{"formula": "vertical heterostructure of one SnSe2 monolayer on one polar α-In2Se3-type In2S3 monolayer", "case": "cells: 1×1 on 1×1, strained to fit: polar layer, polar-layer dipole: away from SnSe2, contact side: sixfold (CN = 6)", "xc": "HSE06 on r2SCAN+rVV10 geometries", "remark": "not checked against measurements", "calculated electronic band gap [eV]": 1.0}
{"formula": "2Ga+1Al-backed N dangling-bond trap near Si3N4 on polar-face Al0.25Ga0.75N", "case": "1.0 Å into the Al0.25Ga0.75N from interface 2, the N face, (000-1), of Al0.25Ga0.75N against Si3N4, total charge 0, reaction: N-H + H′2 → N-H′ + HH′", "xc": "HSE", "remark": "one path at one site in one model; an end point may not be fully relaxed; more than one step, with one saddle converged; not checked against measurements", "energy at the top of the reaction barrier, taking the isolated uncharged passivated site plus H2 in vacuum as zero [eV]": 2.45}
{"formula": "Ta(NH3)Cl3* isomerization to Ta(HCl)(NH2)Cl2* on ε-TaN(10-11) (N termination)", "xc": "rev-vdW-DF2", "remark": "this method puts whole depositions too far uphill", "ΔE_rxn (species adsorbed separately) [eV]": 1.34}
{"formula": "gas-phase electron-impact dissociative ionization IrI4 + e⁻ → I⁺ + IrI3 + 2e⁻", "xc": "r2SCAN-D4//ωB97X-D3(BJ)", "remark": "not checked against measurements; includes a large, rough spin-orbit shift; a ground state's spin is unsure", "thermochemical threshold at 0 K [eV]": 12.59}
{"formula": "OSG network (SiCOH) of composition Si32C16O48H32 whose bridging units are 25% CH2", "case": "reaction Si-C + H2 → Si-H + H-C of one molecule with one Si-C bond, at one 1.87 Å Si–C linkage selected for a low-energy final state, target Si bonded to 2 O and 2 C, leaving C to 2 H and 2 Si, with Si–C–X angles of 107°, 111° and 116°", "xc": "r2SCAN on r2SCAN+rVV10 geometries", "remark": "barely checked against measurements; the glass is a bond-switching model; other bonds change too; probably about 0.2 eV too low, to judge by coupled cluster on molecules", "TS energy (relative to the isolated molecule and bare glass) [eV]": 2.84, "activation energy relative to the molecule's lowest-energy state next to the bond [eV]": 2.88}
{"formula": "Si-doped Pbcn HfO2 (6.25 cat.% Si)", "case": "film constrained in plane to the (001) net of the polar phase, biaxially strained by +3%, own lowest-energy orientation, alloy modeled by one Hf30Si2O64 SQS", "xc": "r2SCAN+rVV10", "average volume per cation [Å³]": 34.36, "mean of the two in-plane normal stresses (positive in tension) [GPa]": 1.4}
{"formula": "clean Pt(111)", "case": "reaction Mo(MeCp)(CO)2(NO) → Mo(MeCp)(CO)2* + NO* (Mo(MeCp)(CO)2(NO) = dicarbonyl(methylcyclopentadienyl)(nitrosyl)molybdenum), supercell area of 1.07 nm²", "xc": "r2SCAN+rVV10", "remark": "this method missed its lab check on barriers; its electronic state is in doubt", "ETS − EIS, with the adsorbed state as initial state (IS) [eV]": 0.07, "apparent activation energy relative to the separated reactants [eV]": -3.22}
{"formula": "Rh(CH3C(O)CHC(CH2)O)(CO)2 adsorbed on a (211)-oriented rhodium substrate", "xc": "RPBE//rev-vdW-DF2", "remark": "the same calculation in rev-vdW-DF2 missed its lab check", "formation energy w.r.t. Rh(s) + CH4(g) + H2O(g) + H2(g) [eV]": 9.18}
{"formula": "reaction Al(C2H5)2(Cp)* → Al(C2H5)2* + (Cp)* on Al-terminated Al3Ta(110)", "xc": "harmonic transition-state theory on RPBE//rev-vdW-DF2", "log10(k_rev/s⁻¹) at 300 °C, per site at unit coverages": 4.9, "common logarithm of the reaction probability per molecule striking the surface from the gas at 300 °C": -9.6}
{"formula": "RuAl", "sg": "Pm-3m, No. 221", "case": "Si_Ru at the (110) APB, fault vector 1/2[1-11], slid laterally off the ideal configuration", "xc": "r²SCAN", "Bader charge of Si at the site nearest the fault plane [e]": -0.65, "nearest-neighbour distance of Si at the site closest to the fault plane [Å]": 2.532, "shortest interatomic distance to Si at a site far from the fault [Å]": 2.705, "defect relaxation volume away from the fault, in the bulk-like region [Å³]": 1.0}
{"formula": "interstitial hydrogen in amorphous indium gallium oxide (In:Ga = 2:1)", "case": "-1 charge state, OH with O bonded to In×3 (2.16/2.27/2.32 Å), d(H···O) = 1.75 Å to the next O", "xc": "r²SCAN", "remark": "a learned potential made the glass; this method's wavenumbers just missed their lab check", "harmonic O-H stretching frequency [1/cm]": 3192, "O–H bond distance [Å]": 0.991, "QB(H) [e]": 0.60}
{"formula": "near-interfacial Si DB (back bonds to 2 O and 1 Si) in the SiO2/Si0.75Ge0.25(110) structure with Si0.75Ge0.25 constrained in-plane to the Si lattice", "case": "1.4 Å into the amorphous SiO2 from interface 1, total charge 0, reaction: Si• + NH3 → Si-NH2 + H", "xc": "r2SCAN+rVV10", "remark": "one path at one site in one model; the released atom ends up bonded, not free; an end point may not be fully relaxed; the path dips below its end; not checked against measurements", "reaction energy (negative = exothermic) [eV]": -0.48}